Computed values

reaction Ir(hfac)(CO)2(g) + 15/2 O3(g) → Ir(s) + 5/2 CF2O(g) + 9/2 CO2(g) + 15/2 O2(g) + HF(g), hfac: hexafluoroacetylacetonate
functional: RPBE//rev-vdW-DF2
remark: this method missed its lab check, putting depositions too far uphill
ZPE-uncorrected reaction energy (electronic energies only): -27.82 eV
free energy of reaction, ΔG_r, at 200 °C and a partial pressure of 1 bar for each gas: -32.75 eV
free energy of reaction, ΔG_r, at 300 °C and a partial pressure of 1 bar for each gas: -33.77 eV
free energy of reaction, ΔG_r, at 400 °C and a partial pressure of 1 bar for each gas: -34.78 eV

reaction Co(tmeda)Cl2(g) + 3 Al(C2H5)3(g) → CoAl(s) + 2 AlCl(g) + 11 C2H4(g) + 2 HCN(g) + 15/2 H2(g), tmeda: tetramethylethylenediamine
functional: optB88-vdW//rev-vdW-DF2
remark: this method missed its lab check, putting depositions too far uphill
ZPE-uncorrected reaction energy (electronic energies only): 13.42 eV
free energy of reaction, ΔG_r, at 200 °C and a partial pressure of 1 bar for each gas: -1.05 eV
free energy of reaction, ΔG_r, at 300 °C and a partial pressure of 1 bar for each gas: -3.56 eV
free energy of reaction, ΔG_r, at 400 °C and a partial pressure of 1 bar for each gas: -6.07 eV

reaction 1/2 [RhCl(CO)2]2(g) + 1/6 SiH4(g) → Rh(s) + 1/6 SiCl2(g) + 2 CO(g) + 2/3 HCl(g)
functional: optB88-vdW//rev-vdW-DF2
remark: this method missed its lab check, putting depositions too far uphill
ZPE-uncorrected reaction energy (electronic energies only): 1.65 eV
free energy of reaction, ΔG_r, at 200 °C and a partial pressure of 1 bar for each gas: 0.07 eV
free energy of reaction, ΔG_r, at 300 °C and a partial pressure of 1 bar for each gas: -0.23 eV
free energy of reaction, ΔG_r, at 400 °C and a partial pressure of 1 bar for each gas: -0.53 eV

reaction Sc(N(CH3)2)3(g) + SiH3Cl(g) → ScSi(s) + 3 CH3NCH2(g) + 5/2 H2(g) + HCl(g)
functional: rev-vdW-DF2
remark: this method missed its lab check, putting depositions too far uphill
ZPE-uncorrected reaction energy (electronic energies only): 3.36 eV
free energy of reaction, ΔG_r, at 200 °C and a partial pressure of 1 bar for each gas: 0.05 eV
free energy of reaction, ΔG_r, at 300 °C and a partial pressure of 1 bar for each gas: -0.53 eV
free energy of reaction, ΔG_r, at 400 °C and a partial pressure of 1 bar for each gas: -1.12 eV

reaction NiCp2(g) + 43/4 O2(g) → Ni(s) + 10 CO2(g) + 7/2 H2(g) + 3/2 H2O(g)
functional: rev-vdW-DF2
remark: this method missed its lab check, putting depositions too far uphill
ZPE-uncorrected reaction energy (electronic energies only): -45.22 eV
free energy of reaction, ΔG_r, at 200 °C and a partial pressure of 1 bar for each gas: -47.00 eV
free energy of reaction, ΔG_r, at 300 °C and a partial pressure of 1 bar for each gas: -47.32 eV
free energy of reaction, ΔG_r, at 400 °C and a partial pressure of 1 bar for each gas: -47.65 eV

reaction Cu(P(CH3)3)Cp(g) + 1/2 N2H4(g) → Cu(s) + CpH(g) + P(CH3)3(g) + 1/2 NHNH(g)
functional: r2SCAN+rVV10//rev-vdW-DF2
remark: this method missed its lab check, putting depositions too far uphill
ZPE-uncorrected reaction energy (electronic energies only): 0.45 eV
free energy of reaction, ΔG_r, at 200 °C and a partial pressure of 1 bar for each gas: -0.30 eV
free energy of reaction, ΔG_r, at 300 °C and a partial pressure of 1 bar for each gas: -0.43 eV
free energy of reaction, ΔG_r, at 400 °C and a partial pressure of 1 bar for each gas: -0.56 eV

reaction Ru(hfac)2(CO)2(g) + 18 H2O(g) → Ru(s) + 12 CO2(g) + 13 H2(g) + 12 HF(g), hfac: hexafluoroacetylacetonate
functional: r2SCAN+rVV10//rev-vdW-DF2
remark: this method missed its lab check, putting depositions too far uphill
ZPE-uncorrected reaction energy (electronic energies only): 2.87 eV
free energy of reaction, ΔG_r, at 200 °C and a partial pressure of 1 bar for each gas: -11.00 eV
free energy of reaction, ΔG_r, at 300 °C and a partial pressure of 1 bar for each gas: -13.29 eV
free energy of reaction, ΔG_r, at 400 °C and a partial pressure of 1 bar for each gas: -15.63 eV

reaction Co(acac)2(g) + 2 SiH4(g) → CoSi2(s) + 6/5 CH2CCCCH2(g) + 4 CO(g) + 43/5 H2(g), acac: acetylacetonate
functional: optB88-vdW//rev-vdW-DF2
remark: this method missed its lab check, putting depositions too far uphill
ZPE-uncorrected reaction energy (electronic energies only): 8.93 eV
free energy of reaction, ΔG_r, at 200 °C and a partial pressure of 1 bar for each gas: 0.34 eV
free energy of reaction, ΔG_r, at 300 °C and a partial pressure of 1 bar for each gas: -1.14 eV
free energy of reaction, ΔG_r, at 400 °C and a partial pressure of 1 bar for each gas: -2.64 eV

the reaction 3 WOF4(g) + 3/4 (CH3)3CNH2(g) → W(s) + 2 WF6(g) + 3 CO(g) + 33/8 H2(g) + 3/8 N2(g)
functional: rev-vdW-DF2
remark: this method missed its lab check, putting depositions too far uphill
ZPE-uncorrected reaction energy (electronic energies only): 7.66 eV
free energy of reaction, ΔG_r, at 200 °C and a partial pressure of 1 bar for each gas: 3.14 eV
free energy of reaction, ΔG_r, at 300 °C and a partial pressure of 1 bar for each gas: 2.40 eV
free energy of reaction, ΔG_r, at 400 °C and a partial pressure of 1 bar for each gas: 1.66 eV

the reaction Pt(CH2CHCH2)2(g) + 6 (CH3)2NNH2(g) → Pt(s) + 6 CH3NCH2(g) + 6 HCN(g) + 11 H2(g)
functional: RPBE//rev-vdW-DF2
remark: this method missed its lab check, putting depositions too far uphill
ZPE-uncorrected reaction energy (electronic energies only): 7.86 eV
free energy of reaction, ΔG_r, at 200 °C and a partial pressure of 1 bar for each gas: -6.11 eV
free energy of reaction, ΔG_r, at 300 °C and a partial pressure of 1 bar for each gas: -8.39 eV
free energy of reaction, ΔG_r, at 400 °C and a partial pressure of 1 bar for each gas: -10.70 eV